Calculated properties

defect in Si with 1 extra C and 1 extra Si (q = +2, structure 996418)
functional: PBEsol
energy relative to the initial configuration: -0.44 eV

TiN: the TiN(001) surface with 3 Al added and 1 N removed, structure 77db0d
functional: PBEsol
energy relative to the initial configuration: 0.63 eV

HfO2: monoclinic HfO2 with 1 O and 2 Ta added, and 2 Hf removed, in charge state +1, structure 596c63
functional: PBEsol
energy relative to the initial configuration: -2.20 eV

SiO2: α-quartz with 2 N and 1 O added, structure 11da13
functional: r²SCAN
energy relative to the initial configuration: -10.02 eV

Ge: germanium with 1 B and 1 N added, and 3 Ge removed, in charge state −1, structure 26c1e8
functional: PBEsol
energy relative to the initial configuration: -0.14 eV

Al2O3: the α-Al2O3(0001) surface with 2 F and 2 H added, structure 01e59d
functional: PBEsol
energy relative to the initial configuration: 0.28 eV

BN: monolayer hexagonal BN with 1 O added, and 2 B and 1 N removed, structure 7796fd
functional: r²SCAN
energy relative to the initial configuration: -1.36 eV

Cu: the Cu(100) surface with 1 Cu and 2 Si added, structure ddce6e
functional: PBEsol
energy relative to the initial configuration: -0.77 eV

AlN: AlN with 2 C and 1 H added, structure 8a3ea8
functional: r²SCAN
energy relative to the initial configuration: -0.47 eV

ZrO2: monoclinic ZrO2 with 2 H added, structure 44ce44
functional: PBEsol
energy relative to the initial configuration: -1.17 eV